Simulation summary

Crystal & Space group & System & Theory & Surface energy per unit area [J m⁻²] \\
\hline
SnGe(100) surface & #69 & 8.2 Å film & SevenNet-0 (machine-learned potential) & 0.27 \\